Formula	Symmetry	measured	Theory	Cohesive energy per atom with spin-orbit coupling (SOC) [eV/atom]
triclinic WO3	P-1	cohesive energy = 6.3084 eV per atom (triclinic, 0 K)	DFT (r2SCAN)	6.33
Ca2YTaO6	P2_1/c	-	DFT (r2SCAN)	6.75
KSbO3-type La3Ir3O11	-	-	DFT (r2SCAN)	5.88
orthorhombic Y2W3O12	Pbcn	-	DFT (r2SCAN)	6.67